Calculated properties

We ran r2SCAN+rVV10 on polar orthorhombic (Pca21) Hf0.5Zr0.5O2 with La on 3.12% of the cation sites, Al on 3.12% of the cation sites and compensating vacancies on 1.56% of the O sites (stress-free, one quasi-random Hf15Zr15LaAlO63 cell, single domain, axis 1 the long one and 3 along the polarization as counted from fluorite) (remark: not checked against measurements) and found that its 33 component of the piezoelectric stress tensor e is -1.68 C/m2, its 31 component of the piezoelectric stress tensor e is -1.39 C/m2, its 32 component of the piezoelectric stress tensor e is -1.73 C/m2, its 15 component of the piezoelectric stress tensor e is -0.20 C/m2 and its 24 component of the piezoelectric stress tensor e is 0.54 C/m2. We ran r2SCAN on polar Pca2₁ HfO2 with cation-site fractions of 3.12% Ba and 6.25% Nb (unstressed, one Hf29Nb2BaO64 special quasi-random structure, single-domain, long axis labelled 1, positive 3 along the polarization relative to the fluorite parent phase) (remark: not checked against measurements) and found that its 33 component of the piezoelectric stress tensor e is -1.40 C/m2, its 31 component of the piezoelectric stress tensor e is -2.33 C/m2, its 32 component of the piezoelectric stress tensor e is -1.60 C/m2, its 15 component of the piezoelectric stress tensor e is -0.28 C/m2 and its 24 component of the piezoelectric stress tensor e is 0.76 C/m2. We ran r2SCAN on polar orthorhombic (Pca21) HfO2 with Bi on 6.25% of the cation sites and compensating vacancies on 1.56% of the O sites (stress-free, one quasi-random Hf30Bi2O63 cell, single domain, axis 1 the long one and 3 along the polarization as counted from fluorite) (remark: not checked against measurements) and found that its 33 component of the piezoelectric stress tensor e is -1.24 C/m2, its 31 component of the piezoelectric stress tensor e is -2.03 C/m2, its 32 component of the piezoelectric stress tensor e is -1.54 C/m2, its 15 component of the piezoelectric stress tensor e is -0.38 C/m2 and its 24 component of the piezoelectric stress tensor e is 0.56 C/m2. When (Ca, Ti)-codoped w-GaN with Ca on 12.5% and Ti on 12.5% of cation sites (0 GPa, Ga36Ca6Ti6N48 quasirandom supercell, single configuration, one polar domain) is calculated with HSE06 (remark: not checked against measurements), the 33 component of the piezoelectric stress tensor e is 1.08 C/m2, the 31 component of the piezoelectric stress tensor e is -0.34 C/m2, the 15 component of the piezoelectric stress tensor e is -0.23 C/m2 and the piezoelectric stress constant e31,f of a clamped thin film is -0.75 C/m2.